Crystal & Symmetry & Functional & Magnetization μ_0M (PBEsol) [T] \\
\hline
CrO$_5$P & P4/n, #85 & GGA-PBEsol & 0.15 \\